PET-MAD-S 1.6 (machine-learned potential) predicts that Ti₄ZrC₂Se (P-6m2) has a Voigt–Reuss–Hill shear modulus of 49.72 GPa, a modulus of elasticity (Hill average) of 132.0 GPa, a second-order elastic constant C11 of 209.0 GPa, a second-order elastic constant C12 of 112.9 GPa, a second-order elastic constant C13 of 66.14 GPa and a second-order elastic constant C33 of 242.1 GPa.
PET-OMat-S (machine-learned potential) gives Mg₃ErTe₄ (Cmmm) a lowest zone-centre optic mode frequency (negative when imaginary) of 40.46 cm⁻¹.
DD-PBE0 gives LuTaO₄ (I4₁/amd) a calculated lowest direct band-gap energy E_dir of 6.669 eV and an optical transition energy (median) of 11.18 eV.
PBEsol+DMFT gives Co₂Pt₆Ni (Fmmm) a largest long-lived d-shell local moment in the paramagnetic state of 1.526 μ_B, a maximum instantaneous local moment of a d shell of 1.899 μ_B and a m*/m_band of 2.479.
AM05 predicts that LaTlSeTe (R3m) has a cell volume per atom of 34 Å^3/atom.
PBEsol gives Cu₃PSe₄ (Pmn2₁) (+3% uniaxial strain along [100]) an energy difference ΔE with respect to the unstrained lattice of 4.069 meV atom⁻¹ and a uniaxial stress σ (positive in tension) of 2.171 GPa.
HSE06 gives Pb₄Cd₂Se₃Te₃ (Cm) (at 4.5 GPa) a calculated E_gap of 0.6 eV.
PBEsol gives Fe₅PtNi₆ (Cmmm) a near-Fermi-level density of states (DOS, window half-width ≈ 0.4 eV) of 0.881 states/eV per atom, a near-EF spin polarization of -40.93 % and a highest spin magnetic moment among all atomic sites of 2.694 μ_B.